Compound, Space group, Case, Theory, Dilatation ΔV/V [%]
ruthenium nickel silicide RuNiSi4, R-3m, under an applied pressure of 4 GPa, PBEsol, -2.276
ordered Ge0.5Si0.5C, P-6m2, under an applied pressure of 8 GPa, rev-vdW-DF2, -15.06
Cu2SbBr, P3m1, at 2 GPa, PBE+D3(BJ), -4.819
magnesium lanthanum lutetium oxide MgLaLuO4, I4mm, under an applied pressure of 3 GPa, r2SCAN, -1.859
molybdenum iron aluminum carbide Mo3Fe3Al2C2, P-4m2, under an applied pressure of 8 GPa, PBE, -3.494
CdI2-type SnSe2, -, under an applied pressure of 1 GPa, PBE+D3(BJ), -2.998
Cu2HgSiSe4, I-4, at 1 GPa, PBEsol, -1.358
barium lanthanum iron oxide Ba2LaFe3O9, P-3m1, under an applied pressure of 5 GPa, LDA, -2.416
PbCdS2, P3m1, at 4 GPa, r2SCAN, -7.836
Re1 S1 Se1, P63mc, under an applied pressure of 3 GPa, PBE+D3(BJ), -4.665
Bi1 Cu1 O1 Se1, P4/nmm, under an applied pressure of 2.5 GPa, r2SCAN, -2.729
Ni7AuIn4, P-6m2, at 8 GPa, PBEsol, -4.556
Sn5C4Ge, R3m, at 2.5 GPa, PBEsol, -3.447
Ga3P2As, P3m1, at 2 GPa, PBEsol, -2.347
Hg1 Pb1 Se1 Te1, P4/mmm, under an applied pressure of 4 GPa, PBEsol, -6.482
neodymium zinc silicide NdZn2Si2, I4/mmm, under an applied pressure of 8 GPa, PBEsol, -7.344
Ca1 O2 Ru1 Se1, P4/mmm, under an applied pressure of 15 GPa, PBE, -10.99
titanium bismuth scandium oxide TiBiSc2O6, R32, under an applied pressure of 2 GPa, PBE, -1.675
trigonal Cs3Sb2Cl9, P321, under an applied pressure of 6 GPa, PBEsol, -20.17
O2 Sc2 Se1, I4/mmm, under an applied pressure of 15 GPa, PBEsol, -10.73
WAsI, P-6m2, at 2 GPa, PBE+D3(BJ), -2.308
niobium zirconium oxide NbZr3O8, R-3m, under an applied pressure of 2.5 GPa, PBEsol, -0.937
lutetium tantalum oxide LuTaO4, P-4m2, under an applied pressure of 15 GPa, PBEsol, -6.396
ruthenium niobium nitride RuNbN2, P4/mmm, under an applied pressure of 9 GPa, PBE, -2.729